Computed values

Task: estimate the r2SCAN+rVV10 result for C12H12Dy2N2O16 (space group P-1).
Answer: E_form -1.18 eV per atom